Computed values

| Compound | System | Theory | Remark | Result |
|---|---|---|---|---|
| surface reaction CH3NCCH2_ads → CH3N_ads + CH2C_ads at the Al/Ni-terminated (110) surface of NiAl | - | harmonic transition-state theory on rev-vdW-DF2 | this method missed its lab check on barriers | log10(kf/s⁻¹) at 200 °C 1.3; log10(kf/s⁻¹) at 300 °C 3.4; log10(kf/s⁻¹) at 400 °C 4.9; log10(k_rev/s⁻¹) at 300 °C, per site at unit coverages 2.3; common logarithm of the reaction probability per molecule striking the surface from the gas at 300 °C -0.1 |
| third transition state in the aqueous cleavage of the Si-N bond of Si(NH2)3-N(SiH3)2 (a cluster model of silicon nitride) by water | 3 further explicit waters, in pure water, associative path; at this point: Si-N breaks | B3LYP-D4/C-PCM | - | Si(central)–N(leaving) bond length 2.503 Å; unsigned wavenumber of the imaginary mode 148 cm-1 |
| substrate-free film of 10 cation layers cut parallel to (11-20) from a wurtzite-type GaN crystal (P63mc) | with 3 HF taken up on each face per 29 Å² cell | r2SCAN+rVV10 | not checked against measurements; some molecules are loosely bound and turn easily; sensitive to the arrangement of H | vertical distance from cation layer 1 to cation layer 2, counted from the face where the vacuum level is higher 1.610 Å; vertical distance from cation layer 2 to cation layer 3, counted from the face where the vacuum level is higher 1.588 Å; vertical distance from cation layer 3 to cation layer 4, counted from the face where the vacuum level is higher 1.591 Å; vertical distance from cation layer 4 to cation layer 5, counted from the face where the vacuum level is higher 1.586 Å; vertical distance from cation layer 5 to cation layer 6, counted from the face where the vacuum level is higher 1.602 Å; vertical distance from cation layer 6 to cation layer 7, counted from the face where the vacuum level is higher 1.567 Å |
| gas-phase reaction Sc(guan)3 → Sc(guan)2 + guan | guan: N,N'-diisopropyl-2-dimethylamidoguanidinato | a collision-limit estimate on ωB97M-V//PBE0-D3(BJ) | not checked against measurements; the functionals disagree widely | common logarithm of an upper bound on the high-pressure-limit rate constant in s⁻¹ at 200 °C -29.3; common logarithm of an upper bound on the high-pressure-limit rate constant in s⁻¹ at 300 °C -20.1; common logarithm of an upper bound on the high-pressure-limit rate constant in s⁻¹ at 400 °C -13.6 |
| pristine Ir(111) | surface Ir atom (bonded to 9 Ir, and to Br of the adsorbate; 0.1 Å above the adsorbate-free surface's top heavy atom; one of 5 alike) beside reacted SiBr4 (split into Br2Si (on Ir) and 2 × Br (on Ir)), coverage 0.98 per nm² | r2SCAN on r2SCAN+rVV10 geometries | other products may be lower | Bader charge on Ir in the ground state 0.04 e; atoms-in-molecules (AIM) charge on Ir with the core vacancy present and its charge counted -0.12 e |
| fluorinated anatase TiO2(001), with 4.7 terminal F per nm² | surface O atom (bonded to 3 Ti; 1.9 Å below the surface's top heavy atom; one of 9 alike) | HSE06 ΔSCF on r2SCAN+rVV10 geometries | its lab check passed, but had no case like this; the real surface's full reconstruction is left out | O 1s photoelectron peak position on a vacuum-referenced binding-energy scale calibrated with one experimental line 536.78 eV; O 1s binding energy shift relative to the substrate peak 0.04 eV |
| NaCl-type AlN with In substituting 8.33% of the cations | stress-free, one quasi-random Al44In4N48 cell | r2SCAN+rVV10 | this method missed its lab check | relative energy with respect to the wurtzite phase 406.5 meV per formula unit |
| the gas-phase dissociative electron attachment e⁻ + SiBr(OMe)3 → Si(OMe)3 + Br⁻ | - | B2GP-PLYP-D3(BJ)//ωB97X-D3(BJ) | not checked against measurements | thermochemical reaction threshold ΔE(0 K) 1.15 eV |
| InGaZnO4 in a low-density amorphous state at 5.24 g/cm³ | O atom (of those within 4 Å) whose 1s level changes most at an O vacancy (charge +2) | r2SCAN | such values missed their lab check; a learned potential made the glass; some sites aren't minima in HSE06; most sites include a lasting rearrangement of the glass | average magnitude of C_Q = e²qQ/h for ¹⁷O over the 3 sites with a bonding environment of 2 In and 1 Zn 4.17 MHz; average magnitude of C_Q = e²qQ/h for ¹⁷O over the 3 sites with a bonding environment of 2 In and 2 Zn 2.70 MHz; size of the quadrupole coupling C_Q of ¹⁷O (mean over the 5 sites where it's bonded to 1 In, 1 Ga and 1 Zn) 5.91 MHz |
| amorphous Ga-Zn-O with Ga:Zn = 1:1 | H atom (neighbours Zn at 1.68 Å (which has 5 O); nearest O at 2.38 and 2.49 Å) with the most spin in its sphere at interstitial H (charge 0; as H on metal; nearest metals Zn at 1.7 Å, Zn at 2.4 Å, Ga at 2.6 Å, Zn at 2.9 Å and Ga at 3.0 Å) | HSE06 on r2SCAN geometries | a learned potential made the glass; this form is never the stable one in HSE06 | isotropic hyperfine coupling a_iso(¹H) 1001 MHz; ¹H A-tensor principal value (smallest by absolute value) 999 MHz; ¹H hyperfine coupling tensor principal component (intermediate in magnitude) 1001 MHz; ¹H A-tensor principal value (largest by absolute value) 1003 MHz |
| β-Si3N4 | defect pair of oxygen at an interstitial site and oxygen at an interstitial site, charge 0, on the N site with 3 Si at 1.73 to 1.74 Å, atom: N with 1 N at 1.25 Å and 1 Si at 1.72 Å, part of the defect | HSE06 ΔSCF on r2SCAN geometries | such values missed their lab check | N 1s BE shift referenced to the mean over N sites in the pristine host 1.78 eV |
| OH-terminated amorphous SiO2 (4.1 OH nm⁻²) | reaction O-H* + Ti(NMe2)4 → O-Ti(NMe2)3* + HNMe2 (Ti(NMe2)4 = tetrakis(dimethylamido)titanium) at a full inhibitor layer of acetic acid (bound by AcOH + OH* → C2H3O2* + H2O; 3.4 per nm²), less one molecule per cell,, 1.45 nm² cell | HSE06-D3(BJ)//r2SCAN+rVV10 | not checked against measurements; one patch of a glass that a learned potential made; the slab has a lower form | ΔE, separated reactants → adsorbed products -1.57 eV |
| O-site N dopant in amorphous InGaZnO (In/Ga/Zn = 2/1/3) | at an O site originally bonded to Ga at 1.86 Å, Zn at 1.99 Å, Zn at 2.07 Å, In at 2.24 Å, Fermi level at the conduction band minimum, against ½N2 and ½O2 | HSE06 | a learned potential made the glass; not checked against measurements, and a related check on crystals missed; a single hole may be bound too weakly; one site in one model | energy required to form the defect in charge state 0 4.87 eV |
| amorphous InGaZnO_x (In/Ga/Zn molar ratio 2/1/1) | O atom (bonded to 1 In, 2 Ga and 1 Zn; to 1 In, 1 Ga and 1 Zn without the defect; 1.74 Å from the defect) at an O vacancy holding one H (charge +1; as H on metal; the missing O was bonded to 1 In, 1 Ga and 2 Zn; nearest metals In at 1.9 Å, Zn at 2.0 Å, Zn at 2.1 Å, Ga at 2.2 Å and Ga at 3.6 Å) | r2SCAN | such values missed their lab check; a learned potential made the glass | ¹⁷O quadrupolar coupling constant C_Q -1.84 MHz; electric-field-gradient (EFG) asymmetry η 0.83 |
| layered hexagonal (held flat) GaN with Gd on 8.33% of the cation sites | stress-free, one quasi-random Ga44Gd4N48 cell | r2SCAN+rVV10 | the same calculation in HSE06 missed its lab check; 4f levels left out | calculated electronic band gap (counting any defect levels) 1.72 eV |
| the reaction CH3CH(CH2)NCHCNCCH2* → CH3CH(CH2)NCHCNC* + CH2* on Ni-terminated δ-Ni2Si(100) (axes b < a < c) | - | optB88-vdW//rev-vdW-DF2 | not checked against measurements | ΔEr (each adsorbed species calculated separately) 0.38 eV |